| Compound | Space group | Case | Theory | Remark | Result |
|---|---|---|---|---|---|
| low-density a-InGaZnO4 (ρ = 4.75 g/cm³) | - | O atom (bonded to 2 In and 1 Zn; 3.19 Å from the defect) at interstitial H (charge -1; as a hydroxyl; nearest metals Zn at 2.6 Å, Zn at 2.7 Å, In at 3.0 Å, Ga at 3.5 Å and In at 3.8 Å) | LAK on r2SCAN geometries | such values missed their lab check; a learned potential made the glass; the structure isn't a minimum in HSE06; metals trap two of the electrons, and in HSE06 such forms are almost never as stable as charge +1; includes a lasting rearrangement of the glass | quadrupole coupling C_Q of ¹⁷O 4.49 MHz |
| gaseous MoCp2Me | - | name: bis(cyclopentadienyl)(methyl)molybdenum | G0W0@ωB97X-D3(BJ)//ωB97X-D3(BJ) | not checked against measurements | binding energy of occupied level 19 (counted from the highest, with levels of like energy grouped) 20.5 eV; binding energy of occupied level 20 (counted from the highest, with levels of like energy grouped) 22.5 eV; binding energy of occupied level 21 (counted from the highest, with levels of like energy grouped) 26.9 eV |
| gaseous Ta(tBu)F4 | - | name: (tert-butyl)tetrafluorotantalum | binary-encounter-Bethe (BEB) theory on G0W0 levels//ωB97X-D3(BJ) | not checked against measurements | electron-impact ionization rate coefficient (Maxwellian electrons, kT = 2 eV) 1.8e-16 m³/s; electron-impact ionization rate coefficient (Maxwellian electrons, kT = 3 eV) 2e-15 m³/s; electron-impact ionization rate coefficient (Maxwellian electrons, kT = 5 eV) 1.7e-14 m³/s; electron-impact ionization rate coefficient (Maxwellian electrons, kT = 10 eV) 1.1e-13 m³/s |
| ordered Hf0.5Zr0.5O2 | Pc, no. 7 | C(O), on the O sublattice with 2 Hf and 2 Zr neighbours, average bond length 2.19 Å, total magnetization 0 μB for q = +2 and 1 μB for q = +1, in a metastable structure at q = +2 | HSE06 hybrid DFT | one charge is never the lowest (negative U); the host also self-traps holes; such barriers missed their lab check, and real ones can be far lower | classical capture barrier from the configuration-coordinate curves (hole capture at charge +1) 0.47 eV; Marcus capture barrier (hole capture at charge +1) 0.35 eV |
| amorphous In-Ga-Zn-O (In:Ga:Zn = 1:1:2) | - | O atom (bonded to 1 In, 1 Ga and 2 Zn; 2.87 Å from the defect) at an O vacancy (charge 0; the missing O was bonded to 2 In and 2 Zn; nearest metals Zn at 1.6 Å, In at 1.9 Å, In at 2.4 Å, Zn at 2.6 Å and Ga at 3.3 Å) | r2SCAN meta-GGA | not checked against measurements; a learned potential made the glass; with the core hole its sign may differ | initial-state O 1s binding-energy shift (relative to its element's mean in the defect-free film) 0.18 eV; initial-state O 1s binding-energy shift (relative to the same atom without the defect) -0.05 eV |
| NiAl | Pm-3m | dissolved La, rich limits set by the pure elements or spontaneous vacancies, ignoring other compounds | optB86b-vdW on r2SCAN geometries | the same calculation in r2SCAN missed its lab check; may not be converged with the cell's size; this route is in doubt | equilibrium activation energy of diffusion by Ni vacancies, from its most stable site (Ni-rich) 5.63 eV; equilibrium activation energy of diffusion by Ni vacancies, from its most stable site (Al-rich) 2.43 eV |
| an O vacancy near the interface of amorphous ZrO2 on amorphous SiO2 | - | 1.3 Å into the amorphous ZrO2 from interface 2, at a site bonded to 3 Zr | HSE06 hybrid DFT | one site in one model; the glass itself may hold the carrier; the defect moves or rebonds away from this site; a nearby site is lower; a lower state of another sort isn't counted; a lower structure may be missing; this method missed its lab check | transition level above valence band of amorphous ZrO2 (+2/0) 4.60 eV; transition level below conduction band of amorphous ZrO2 (+2/0) 0.46 eV; transition level above valence band of amorphous SiO2 (+2/0) 5.08 eV; transition level below conduction band of amorphous SiO2 (+2/0) 2.39 eV |
| 4H-SiC | P63mc | B on C's site next to Mg on Si's site, 4H polytype, charge 0, spin 1/2, on the hexagonal site of Si and the quasi-cubic site of C, about C1 symmetry, nucleus: C with 3 Si at 1.86 Å and 1 Mg at 2.15 Å, with the most spin | r2SCAN on HSE06 geometries | this charge is never the stable one | net spin on the atom (in its Voronoi cell) 0.402 electrons |
| atomic H adsorbed on Ru(10-15) precovered with 1.2 dmpd per nm² | - | 1.69 nm² cell, dmpd: 2,4-dimethylpentadienyl | r2SCAN+rVV10//rev-vdW-DF2 | the same calculation in rev-vdW-DF2 missed its lab check on clean surfaces | formation energy (against H2(g)) -0.75 eV |
| conversion of HCl and Ti(OH)3(NHTiF3) to TiF3Cl and Ti(OH)3(NH2) in an aqueous medium | - | in pure water, 1 M undissociated molecules, continuum solvation only | ωB97M-V/SMD//B3LYP-D4 | checked against only a few measurements | Gibbs energy of reaction at 25 °C -82.1 kJ/mol; electronic energy of reaction -93.2 kJ/mol |
| amorphous In-Ga-Zn-O (In:Ga:Zn = 2:3:1) | - | Zn atom (bonded to 5 O; 3.86 Å from the defect) at an O vacancy with one H 3.9 Å away (charge -1; as H on metal; the missing O was bonded to 1 In, 2 Ga and 1 Zn; the metals nearest to the vacant site are Zn at 1.5 Å, Ga at 1.8 Å, Ga at 2.1 Å, Zn at 2.6 Å and In at 3.6 Å) | r2SCAN meta-GGA | not checked against measurements; a learned potential made the glass; metals trap two of the electrons, and in HSE06 such forms are almost never as stable as charge +1; without the cell's charged background, about 0.2 eV higher per unit of positive charge; with the core hole its sign may differ | initial-state Zn 1s binding-energy shift (relative to its element's mean in the defect-free film) 0.02 eV; initial-state Zn 1s binding-energy shift (relative to the same atom without the defect) 0.10 eV |
| the reaction CH3C(CH2)CH2* → CH2CCH2* + CH3* on Al/Cu-terminated η2-CuAl(001) (axes b < c < a) | - | - | rev-vdW-DF2 | - | C-C distance in the transition state (breaking bond) 2.25 Å; magnitude of the transition state's imaginary frequency (rigid slab) 330 cm-1; net Bader charge on the adsorbate in the transition state -2.04 e; zero-point correction to the forward barrier -0.14 eV |
| bare Au(111) substrate | - | ordered monolayer of the carboxylic acid C12H22O2 (R-COOH → RCOO* + ½ H2, R = undec-10-enyl) | optB88-vdW on rev-vdW-DF2 geometries | not checked against measurements; without the herringbone reconstruction; a small difference, which magnifies errors | reaction energy per added molecule (on going from 3.92 to 4.58 per nm², negative if favourable) -1.1 eV; reaction energy per added molecule (on going from 4.58 to 5.49 per nm², negative if favourable) -1.6 eV |
| GaAs | - | Fe(i), overall spin moment 4 μB when the defect charge is +2, 3 μB when it is +1, metastable arrangement when it is +2 | HISS | such values missed their lab check | relaxation energy (charge +2, from the geometry of charge +1) 0.13 eV; Huang Rhys factor (charge +2, from the geometry of charge +1) 7.1; effective phonon energy (charge +2, along the +2/+1 configuration coordinate) 17 meV; relaxation energy (charge +1, from the geometry of charge +2) 0.14 eV; Huang Rhys factor (charge +1, from the geometry of charge +2) 7.1; effective phonon energy (charge +1, along the +2/+1 configuration coordinate) 18 meV |
| amorphous In-Ga-Zn-O (In:Ga:Zn = 4:1:1) | - | O atom (neighbours In at 2.10 Å (which has 5 O), In at 2.15 Å (5 O), In at 2.18 Å (4 O); 2.34 Å from the defect) at an O vacancy with one H 3.6 Å away (charge -1; as H on metal; the missing O was bonded to 2 In, 1 Ga and 1 Zn; the metals nearest to the vacant site are Zn at 1.8 Å, In at 1.8 Å, Zn at 2.5 Å, In at 2.7 Å and In at 3.5 Å) | LAK ΔSCF on r2SCAN geometries | not checked against measurements; a learned potential made the glass; it may ionize in a larger cell; metals trap two of the electrons, and in HSE06 such forms are almost never as stable as charge +1; without the cell's charged background, about 0.2 eV higher per unit of positive charge | core-level O 1s binding-energy shift (relative to its element's mean in the defect-free film) -0.99 eV |
| monoclinic HfO2 | P21/c | Mg on Hf's site next to S on O's site, charge -1, spin 1/2, on the O site with 3 Hf at a mean 2.08 Å, about C1 symmetry, nucleus: Hf with 6 O at 2.04 to 2.23 Å and 1 S at 2.75 Å, 2.75 Å from the atom with the most spin | DD-PBE0 on HSE06 geometries | this charge is never the stable one; the isotropic part lacks core polarization | isotropic ¹⁷⁷Hf hyperfine coupling a 29.5 MHz; axial ¹⁷⁷Hf hyperfine coupling b (A∥ = a + 2b) 5.83 MHz |
| CO* elimination from Ir(acac)(CO)2* to Ir(acac)(CO)* on Ir(211) precovered by 2.2 B per nm² | - | 1.82 nm² cell, acac: acetylacetonate | rev-vdW-DF2 | - | Ir-C distance in the transition state (breaking bond) 2.64 Å; magnitude of the transition state's imaginary frequency (rigid slab) 61 cm-1; net Bader charge on the adsorbate in the transition state -0.13 e; zero-point correction to the forward barrier -0.02 eV |
| wurtzite AlN | P63mc | C on N's site next to Ca on Al's site, charge +4, C1 symmetry, local vibrational mode: the only one, mainly a stretch of N-C | r2SCAN meta-GGA | - | harmonic wavenumber 2155 cm-1; harmonic wavenumber (¹³C in place of ¹²C at the defect's C) 2107 cm-1; harmonic wavenumber (¹⁵N in place of ¹⁴N at an N 1.17 Å from the defect's C) 2125 cm-1 |
| amorphous In-Zn oxide (In:Zn = 5:1) | - | In atom (bonded to 5 O; 3.22 Å from the defect) at an O vacancy holding one H (charge +1; as H on metal; the missing O was bonded to 2 In and 1 Zn; nearest metals Zn at 1.9 Å, In at 2.2 Å, In at 2.6 Å, Zn at 2.7 Å and In at 3.3 Å) | LAK on r2SCAN geometries | such values missed their lab check, which had only other elements; a learned potential made the glass; includes a lasting rearrangement of the glass | quadrupole coupling C_Q of ¹¹⁵In -108 MHz |
| W(001)/Hf0.5Zr0.5O2 (orthorhombic)/W(001) + 6.0 O/nm² | - | O atom (bonded to 2 Zr at 2.06 to 2.49 Å and 2 Hf at 2.16 to 2.23 Å; 2.3 Å from the defect's centre; 4.3 Å into the orthorhombic Hf0.5Zr0.5O2 from the electrode's outer plane that the polarization points towards) at an O vacancy (2.1 Å into the orthorhombic Hf0.5Zr0.5O2 from the electrode's outer plane that the polarization points towards) in a stack | r2SCAN ΔSCF | atoms' shifts narrowly missed their lab check; one small model of the interface; the stack has a lower, rebuilt form | core-level O 1s binding-energy shift (relative to the same atom without the defect) 0.54 eV |
| Ge(100)-(2×1):Cl (one Cl per dimer atom) with 1.6 O per nm² adsorbed | - | removal of one surface atom as GeCl(g), 1.28 nm² supercell | rev-vdW-DF2//r2SCAN+rVV10 | not checked against measurements; a rebuilt layer, which a real surface needn't reach; an upper bound | removal energy (at the easiest site found, with any ligands taken from the surface) 3.73 eV |
| Aurivillius-phase SrBi2Ta2O9 | Cmc21 | Ga on Sr's site, with the pure elements as reservoirs | rev-vdW-DF2 with HSE06 band edges | not checked against measurements | formation energy with Fermi level in mid gap 4.39 eV; most stable charge with Fermi level in mid gap 1 e |
| α-cristobalite SiO2(101) with single silanols (one OH per surface Si) at 4.9 per nm² | - | reaction O-H* + SbBr3 → O-SbBr2* + HBr (first ligand exchange), 1.63 nm² supercell | ωB97M-V//r2SCAN+rVV10 | not checked against measurements | adsorption energy before reaction (negative if bound) -0.72 eV; reaction energy (from the separated reactants to the separated products) 0.27 eV; reaction energy (from the separated reactants to the separated products, at the best site found) 0.02 eV; reaction energy (from the separated reactants to the adsorbed products, before desorption) -0.22 eV; desorption energy of the gaseous product 0.49 eV |
| WSi2 | I4/mmm, no. 139 | P(i) diffusion, pathway passes through substitutional P on the Si site, with the Si atom kicked out | r2SCAN meta-GGA | not checked against measurements; reaching this path from the most stable site may cost more | migration barrier for diffusion along [001] (without zero-point energy) 1.20 eV; migration barrier for diffusion along [001] (with zero-point energy) 1.18 eV |
| formation of [CrO3(C2H5NO2)] and H2O from [CrO2(OH)2] and C2H5NO2 in aqueous solution | - | ligand, in any protonation state: glycinate | ωB97M-V/SMD//B3LYP-D4 with 12 explicit outer waters plus a DLPNO-CCSD(T) correction found without them | not checked against measurements, and ωB97M-V/SMD's mean absolute error on binding constants is 2.5 log units; a large T1 diagnostic; a species often fell apart among outer waters | log10 of the equilibrium constant at 25 °C 9.2 |
| a-Si3N4 surface at coverages of 4.3 nm⁻² for NH2 and 4.3 nm⁻² for NH | - | etch step (*N)SiF3 + HF(g) → *NH + SiF4(g) (HF breaking the last Si-N back bond; once the site has reacted with 2 HF), at the Si atom initially coordinated to three F at 1.58, 1.58 and 1.58 Å and one N at 1.67 Å, breaking the 1.67 Å bond, 1.16 nm² supercell | r2SCAN+rVV10 | not checked against measurements; its edge-sharing tetrahedra may be unusually reactive; one patch of a glass that a learned potential made; one site of one small amorphous model; the surface is metastable, as it has a lower form | reaction energy (from the separated reactants to the separated products) -0.14 eV; reaction energy (from the separated reactants to the adsorbed products, before desorption) -0.52 eV; desorption energy of the gaseous product 0.38 eV |
| Ta2O5 glass | - | reaction Ta-O + CH3OH → Ta-OCH3 + H-O of one molecule with one Ta-O bond, minimum from a search over such bonds | rev-vdW-DF2 on r2SCAN+rVV10 geometries | barely checked against measurements; a learned potential made the glass; probably about 0.2 eV too low, to judge by coupled cluster on molecules; the search is unsure in glasses with a metal; the attacked bond doesn't fully break | transition-state energy (relative to the free gas and the empty glass) 0.39 eV |
| bare Al(111) substrate | - | ordered monolayer of the sulfonic acid C10H5F17O3S (R-SO3H → RSO3* + ½ H2, R = 1H,1H,2H,2H-perfluorodecyl), areal density 3.63 nm⁻², 1-molecule supercell | BEEF-vdW on rev-vdW-DF2 geometries | this kind of calculation missed its lab check; such changes were mostly too negative; a thicker slab binds a little more weakly | change in work function on coating 0.84 eV |
| ZB ZnS(110) at a coverage of 1 H2S per top-layer Zn (2/3 as H2S*, 1/3 as SH* + H*) | - | band of the S-H stretch of hydrogen-bonded SH2 bonded to Zn (the higher in wavenumber of 2 such; one mode per cell), 1.2 nm² surface cell | DFT (PBEsol) | not checked against measurements | infrared intensity (per cell, field normal to the surface) 38 km/mol |
| amorphous In-Ga-Zn-O (In:Ga:Zn = 2:1:3) | - | Zn atom (bonded to 4 O; 3.62 Å from the defect) at an O vacancy holding one H (charge -1; as H on metal; the missing O was bonded to 2 In and 1 Ga; nearest metals In at 1.9 Å, Ga at 1.9 Å, In at 2.4 Å, Zn at 2.6 Å and Zn at 3.3 Å) | r2SCAN meta-GGA | such values missed their lab check; a learned potential made the glass; it may ionize in a larger cell; metals trap two of the electrons, and in HSE06 such forms are almost never as stable as charge +1 | quadrupole coupling C_Q of ⁶⁷Zn 26.2 MHz; field-gradient asymmetry η 0.31 |
| Ga-Zn-O in the amorphous phase (Ga:Zn at. ratio 5:1) | - | O atom (neighbours Ga at 1.86 Å (which has 5 O), Zn at 1.96 Å (5 O), Zn at 1.97 Å (4 O), Ga at 2.14 Å (5 O)), defect-free quenched configuration #1, spectral broadening 1 eV, measured ZnO peak used as the energy calibration standard | LAK with a full core hole on r2SCAN geometries | not checked against measurements; a learned potential made the glass | peak cross-section of the O K-edge absorption (1st of 3 peaks) 1.16 Mb; peak cross-section of the O K-edge absorption (2nd of 3 peaks) 0.86 Mb; peak cross-section of the O K-edge absorption (3rd of 3 peaks) 0.73 Mb |
| Ga-Zn-O in the amorphous phase (Ga:Zn at. ratio 2:1) | - | O atom (bonded to 3 Ga; 2.43 Å from the defect) at an O vacancy holding two H (charge 0; as two H on metals; the missing O was bonded to 2 Ga and 1 Zn; nearest metals Ga at 1.7 Å, Zn at 1.8 Å, Ga at 2.1 Å, Ga at 3.0 Å and Ga at 3.3 Å) | LAK on r2SCAN geometries | such values missed their lab check; a learned potential made the glass | quadrupole coupling C_Q of ¹⁷O -2.81 MHz |